Computed values

[DFT (r2SCAN)] La3MnAlS7 in P63: thermal pressure at 300 K (a) = 2.1 MPa/K, thermal pressure at 300 K (b) = 2.1 MPa/K, thermal pressure at 300 K (c) = 1.7 MPa/K